Compound; Symmetry; System; Theory; Remark; Total energy with respect to the P-3m1 configuration with 50% unlike-atom pairs [meV atom⁻¹]
InScN2; P-3m1; P-3m1 order with 25% unlike pairs; DFT-LDA; doubtful: it includes the strain energy of another functional's geometry; -9.472